First-principles data

## cubic Rh (Fm3̄m, no. 225), randomly located nitrogen interstitial defects (N_i), N_defects/N_sites = 12.0/100
PBEsol results
root-mean-square displacement of the atoms from their lattice sites: 0.11 Å
largest principal strain against the perfect crystal at equal volume (in any cell, uncertain by up to 2 points): 0.4 %
mean number of Rh neighbors of an interstitial: 5.9

## rearrangement of adsorbed Ta(CH₃O)(NH₃) to adsorbed Ta(CH₃OH)(NH₂) on the N-terminated (101̄1) surface of ε-TaN
r2SCAN+rVV10//rev-vdW-DF2 results
remark: the same calculation in rev-vdW-DF2 missed its lab check
activation barrier from the adsorbed reactant: 1.17 eV

## polycrystalline CsCl-type NiAl interconnect line with no liner, 2:1 depth:width trench, 295 K, diffuse surface scattering, grain length = wire width
PBEsol + a Boltzmann-Landauer line model results
remark: not checked against measurements; some of the line model's inputs missed their lab checks; the grain boundaries' resistance may not be converged; the grain boundaries' resistance may depend on the cell
resistance per length (8 nm wide trench): 1700 Ω/μm
resistance per length (10 nm wide trench): 929 Ω/μm
resistance per length (15 nm wide trench): 316 Ω/μm
resistance per length (20 nm wide trench): 150 Ω/μm
resistance per length (50 nm wide trench): 16.0 Ω/μm

## aqueous conversion of [Zr(C3H2O4)(OH)3(H2O)]⁻ (distorted octahedral, singlet, ligand bound by 2 carboxyl O) to [Zr(C3H2O4)(OH)3]⁻ (trigonal bipyramidal, singlet, ligand bound by 2 carboxyl O), balanced by liquid water; ligand, in any protonation state: malonate
LC-ωPBE-D3(BJ)/SMD//B3LYP-D4 with no outer waters results
remark: not checked against measurements
standard Gibbs energy change at 25 °C: 11.9 kJ/mol

## wurtzite CoO(0001) with 5.7 bridging OH per nm² (a model of cobalt's native oxide) versus methylated amorphous SiO2 (a model of SiOCH), with 2.8 Si-CH3 and 1.4 OH per nm², initial uptake of bis(ethylcyclopentadienyl)ruthenium after the inhibitor aniline (100 Pa; a full layer wherever it stays), 10 Pa precursor partial pressure
transition-state theory on HSE06-D3(BJ)//r2SCAN+rVV10 (no better than guessing on published processes) results
remark: r2SCAN+rVV10 missed its lab check on sticking probabilities; first steps on ideal surfaces, not a film's selectivity; one patch of a glass that a learned potential made; the limits are for a further step that takes 1 s or no time; the slab may have a lower form; this approach missed its lab check on selectivity; uptake on SiOCH is rough; uptake on oxidised Co is rough
lower limit of log10 of the uptake rate on oxidised Co over that on SiOCH (150 °C): -4.9
lower limit of log10 of the uptake rate on oxidised Co over that on SiOCH (250 °C): -4.8
lower limit of log10 of the uptake rate on oxidised Co over that on SiOCH (350 °C): -6.9
upper limit of log10 of the uptake rate on oxidised Co over that on SiOCH (150 °C): 6.2
upper limit of log10 of the uptake rate on oxidised Co over that on SiOCH (250 °C): 4.0
upper limit of log10 of the uptake rate on oxidised Co over that on SiOCH (350 °C): 2.6

## monoclinic Sc₅Cl₈ (C2/m, no. 12)
RPBE//rev-vdW-DF2 results
remark: not checked against measurements; has imaginary modes; open d shells are described poorly without a U
harmonic free energy of formation at 200 °C (from solid Sc and Cl2 gas at 1 bar): -1.455 eV/atom
harmonic free energy of formation at 300 °C (from solid Sc and Cl2 gas at 1 bar): -1.406 eV/atom
harmonic free energy of formation at 400 °C (from solid Sc and Cl2 gas at 1 bar): -1.358 eV/atom

## clean Si(001)-(2×1), reaction SiH2Cl2(g) → SiHCl2* + H* (dissociative adsorption) at the two atoms of one dimer (bare Ge and bare Ge), A = 2.36 nm² per surface cell
rev-vdW-DF2//r2SCAN+rVV10 results
remark: not checked against measurements
adsorption energy before reaction (negative if bound): -0.43 eV
reaction energy (from the separated reactants to the product): -1.44 eV

## w-Al₀.₇₅Sc₀.₂₅N with 6.25% Zr and 2.08% compensating vacancies on the cation sublattice, (0001)-oriented film at -1% biaxial strain, single Al₃₂Sc₁₂Zr₃N₄₈ special quasirandom structure
r2SCAN+rVV10 results
effective coordination number of Al: 4.0
mean bond length of Al: 1.895 Å
effective coordination number of Sc: 4.0
mean bond length of Sc: 2.074 Å
effective coordination number of Zr: 4.4
mean bond length of Zr: 2.097 Å